First-principles data

When the 119Sn nuclear gamma resonance (NGR) spectrum of Ca<sub>2</sub>Pt<sub>2</sub>AlSn<sub>3</sub> intermetallic (Cm, #8) is calculated with DFT-r2SCAN, the mean isomer shift against CaSnO3 or SnO2 is 1.87 mm/s.